Simulation summary

Calculations on the dissociation of adsorbed BF2 into adsorbed BF and F on Mo(110) with rev-vdW-DF2 yield a F-B separation at the saddle point for the dissociating bond of 1.86 Å, a ν_imag of the transition state (magnitude, slab frozen) of 268 cm^-1, a net adsorbate charge at the transition state from Bader analysis of -0.87 e and a ZPE correction to Ea,fwd of -0.05 eV.